With r2SCAN+rVV10, we obtain for adsorbed H$_2$ on bare W(110) (intact molecule, surface coverage 0.88 nm^-2) (remark: partly dissociated, with a bond stretched by over 18%; at best metastable, as a reacted form is lower in r2SCAN+rVV10) a shortest bond length between an H atom of the adsorbate and an W atom of the surface of 1.86 Å and a largest change in hydrogen-hydrogen bond length on adsorption of 0.155 Å.